First-principles data

When Ba2PdPtS12 (P-1) is calculated with PBE0-1/3 (remark: doubtful: it includes the strain energy of another functional's geometry), the energy of mixing from BaPtS6 and BaPdS6 in the P-1 structure is 0.330 meV/atom.